formula  space group  theory  mean distance from the Sn site to its first shell of neighbours [Å]
Sc3Au2Zn2Sn2  Cm  r²SCAN  2.978
intermetallic CoNi$_2$Ag$_3$Sn$_6$  Pm, monoclinic  GGA-PBEsol  3.028
intermetallic Ir$_4$In$_3$Sn$_3$  P2/m, monoclinic  r²SCAN  2.940
S$_4$Sn$_2$Te$_2$V  Cm, monoclinic  rev-vdW-DF2  2.723
ordered Sr$_{0.5}$Ca$_{0.5}$PdSn$_2$Si  C2, monoclinic  r²SCAN  2.835
BrFSn  C2/m, monoclinic  rev-vdW-DF2  2.204